Computed values

Calculations on γ-manganese selenide with HSE06 yield a HSE06 birefringence at 248 nm of 0.265 and a 248 nm refractive index calculated with the HSE06 hybrid functional of 2.87.